Calculated properties

| Formula | Space group | Theory | Remark | Electron effective mass [m0] |
|---|---|---|---|---|
| Li3Lu2ScPt3Si3 | Imm2, #44 | DFT-r2SCAN | doubtful | 0.52 |
| CdLuAsS | R3m, #160 | r2SCAN-L | - | 0.22 |
| LaBiO2Se | P21/m, #11 | DFT (LDA) | - | 0.83 |
| Rb4OBrI | I4mm, #107 | DFT-HSE06 | - | 0.38 |
| ZnHfO3 | R3c | HLE16 | doubtful | 1.84 |
| In4GaP4As | I-4m2 | mTASK | - | 0.11 |
| SrAg2Te2 | P-3m1 | DFT (LDA) | - | 0.09 |
| CuAgAl2S2Se2 | P1, #1 | DFT-r2SCAN | - | 0.20 |